Simulation summary

At the r2SCAN level, Er2Co3Si5 in C2/c shows a net magnetisation without the 4f contribution of 0.66 μB per formula unit, a magnetization excluding 4f moments of 0.053 T and a percentage spin polarisation at EF without 4f moments of -2.

At the r2SCAN level, NdMnSi2 in Cmcm shows a net magnetisation without the 4f contribution of 0.00 μB per formula unit.